YZrPb in P4/nmm | r2SCAN | D(E) averaged from about 0.2 eV below to about 0.2 eV above E$_{F}$: 0.620 states/eV per atom